DFT results

Cs4Pd in I4/mmm by r²SCAN+rVV10, from the Fermi surface -> average plasma frequency ωp 1.53 eV
HgCu in Pm-3m by r²SCAN+rVV10, from the Fermi surface -> average plasma frequency ωp 9.30 eV
YAg in Cmcm by r²SCAN, from the Fermi surface -> average plasma frequency ωp 3.60 eV
Sc2OsC2 in Pnma by r²SCAN+rVV10, from the Fermi surface -> average plasma frequency ωp 2.65 eV